Computed values

Q: What does PBE0-D3(BJ)//ωB97X-D3(BJ) give for the gas-phase dissociative electron attachment e⁻ + nPrCHO → CH3CH2CHCHO⁻ + H (parent molecule: butanal) (remark: not checked against measurements)?
A: The minimum energy thermochemically required for the reaction at 0 K is 2.08 eV.

Q: What does B2GP-PLYP-D3(BJ)//ωB97X-D3(BJ) give for the gas-phase dissociative electron attachment e⁻ + Mo(NtBu)2H → Mo(NtBu)H + NtBu⁻ (remark: not checked against measurements; the double hybrid and the other functionals disagree)?
A: The minimum energy thermochemically required for the reaction at 0 K is 5.15 eV.

Q: What does B2GP-PLYP-D3(BJ)//ωB97X-D3(BJ) give for the gas-phase dissociative electron attachment e⁻ + Ga(OiPr)2 → Ga(OiPr) + OiPr⁻ (remark: not checked against measurements)?
A: The minimum energy thermochemically required for the reaction at 0 K is -0.10 eV.

Task: estimate the B2GP-PLYP-D3(BJ)//ωB97X-D3(BJ) result for the gas-phase negative-ion formation process IrI + e⁻ → I + Ir⁻ (remark: not checked against measurements).
Answer: minimum energy thermochemically required for the reaction at 0 K 1.11 eV

Task: estimate the PBE0-D3(BJ)//ωB97X-D3(BJ) result for the gas-phase electron-impact dissociative ionization e + CH2F2 → CHF2⁺ + H + 2e.
Answer: minimum energy thermochemically required for the reaction at 0 K 12.90 eV

Q: What does B2GP-PLYP-D3(BJ)//ωB97X-D3(BJ) give for the gas-phase ion-pair formation e⁻ + OsMe3 → OsMe2⁺ + CH3⁻ + e⁻ (remark: not checked against measurements)?
A: The minimum energy thermochemically required for the reaction at 0 K is 10.18 eV.

Q: What does ωB97M-V//ωB97X-D3(BJ) give for the gas-phase electron-impact dissociative ionization SiHCl2I + e⁻ → I⁺ + SiHCl2 + 2e⁻ (remark: not checked against measurements)?
A: The minimum energy thermochemically required for the reaction at 0 K is 13.44 eV.

Task: estimate the r2SCAN-D4//ωB97X-D3(BJ) result for the P(NCO)2⁻ + NCO channel of dissociative attachment to P(NCO)3 in the gas phase (remark: not checked against measurements).
Answer: minimum energy thermochemically required for the reaction at 0 K 1.90 eV

Q: What does ωB97M-V//ωB97X-D3(BJ) give for the gas-phase electron-impact dissociative ionization e + IrFCl2 → IrCl2⁺ + F + 2e (remark: not checked against measurements)?
A: The minimum energy thermochemically required for the reaction at 0 K is 13.20 eV.

Task: estimate the CCSD(T)//ωB97X-D3(BJ) result for the gas-phase dissociative electron attachment e⁻ + In(OSiH3) → In⁻ + SiH3O (remark: not checked against measurements; an atom's spin-orbit lowering may be too small).
Answer: minimum energy thermochemically required for the reaction at 0 K 4.21 eV

Task: estimate the ωB97M-V//ωB97X-D3(BJ) result for the gas-phase dissociative electron attachment e⁻ + Ti(tBu)Cl3 → Ti(tBu)Cl2⁻ (rearranged) + Cl (remark: not checked against measurements).
Answer: minimum energy thermochemically required for the reaction at 0 K 2.61 eV

Q: What does PBE0-D3(BJ)//ωB97X-D3(BJ) give for the gas-phase DEA reaction SO2H2 + e⁻ → HSO2 + H⁻ (remark: not checked against measurements)?
A: The minimum energy thermochemically required for the reaction at 0 K is 2.25 eV.

Q: What does ωB97M-V//ωB97X-D3(BJ) give for the gas-phase dissociative electron attachment e⁻ + Si(OMe)2(OtBu) → Si(OMe)2 + OtBu⁻ (remark: not checked against measurements)?
A: The minimum energy thermochemically required for the reaction at 0 K is 0.93 eV.

Task: estimate the B2GP-PLYP-D3(BJ)//ωB97X-D3(BJ) result for the gas-phase dissociative ionization e⁻ + Zr(NEtMe) → Zr⁺ + NEtMe + 2 e⁻ (remark: not checked against measurements; a ground state's spin is unsure; an atom's spin-orbit lowering may be too small).
Answer: minimum energy thermochemically required for the reaction at 0 K 10.03 eV

Task: estimate the ωB97M-V//ωB97X-D3(BJ) result for the gas-phase dissociative electron attachment e⁻ + AlH(SiMe3) → Al(SiMe3) + H⁻ (remark: not checked against measurements).
Answer: minimum energy thermochemically required for the reaction at 0 K 1.46 eV

Q: What does CCSD(T)//ωB97X-D3(BJ) give for the SH⁺ + TeCl + 2e⁻ fragmentation channel of gas-phase TeCl(SH) under electron impact (remark: not checked against measurements)?
A: The minimum energy thermochemically required for the reaction at 0 K is 12.53 eV.

Q: What does B2GP-PLYP-D3(BJ)//ωB97X-D3(BJ) give for the gas-phase ion-pair formation e⁻ + Ni(OH)(Me-amd) → Ni(Me-amd)⁺ + OH⁻ + e⁻ (Me-amd: N,N'-dimethylacetamidinato) (remark: not checked against measurements)?
A: The minimum energy thermochemically required for the reaction at 0 K is 8.16 eV.

Task: estimate the B2GP-PLYP-D3(BJ)//ωB97X-D3(BJ) result for the gas-phase dissociative ionization e⁻ + CH2tBu → tBu⁺ + CH2 + 2 e⁻ (parent molecule: neopentyl radical) (remark: not checked against measurements).
Answer: minimum energy thermochemically required for the reaction at 0 K 10.68 eV

Task: estimate the r2SCAN-D4//ωB97X-D3(BJ) result for the gas-phase dissociative ionization e⁻ + W(CF3)F5 → W(CF3)F4⁺ (rearranged) + F + 2 e⁻ (remark: not checked against measurements).
Answer: minimum energy thermochemically required for the reaction at 0 K 13.39 eV

Task: estimate the CCSD(T)//ωB97X-D3(BJ) result for the gas-phase dissociative ionization e⁻ + PhOMe → OPh + CH3⁺ + 2 e⁻ (parent molecule: anisole).
Answer: minimum energy thermochemically required for the reaction at 0 K 12.57 eV

Q: What does ωB97M-V//ωB97X-D3(BJ) give for the gas-phase dissociative electron attachment e⁻ + SiHMeCl → SiHCl + CH3⁻ (remark: not checked against measurements)?
A: The minimum energy thermochemically required for the reaction at 0 K is 2.29 eV.

Q: What does B2GP-PLYP-D3(BJ)//ωB97X-D3(BJ) give for the gas-phase dissociative ionization e⁻ + nPr → CH3CH2CH + H⁺ + 2 e⁻ (parent molecule: propyl radical) (remark: not checked against measurements; a ground state's spin is unsure)?
A: The minimum energy thermochemically required for the reaction at 0 K is 18.13 eV.

Task: estimate the B2GP-PLYP-D3(BJ)//ωB97X-D3(BJ) result for the gas-phase ion-pair formation e⁻ + 2-C5F8 → CF3CCCF2CF2⁺ + F⁻ + e⁻ (parent molecule: octafluoro-2-pentyne) (remark: not checked against measurements).
Answer: minimum energy thermochemically required for the reaction at 0 K 10.82 eV

Q: What does PBE0-D3(BJ)//ωB97X-D3(BJ) give for the formation of the CO⁺/Fe(C2H4)(CO)2⁻ ion pair in electron collisions with free Fe(C2H4)(CO)3 molecules (remark: not checked against measurements; a ground state's spin is unsure)?
A: The minimum energy thermochemically required for the reaction at 0 K is 13.69 eV.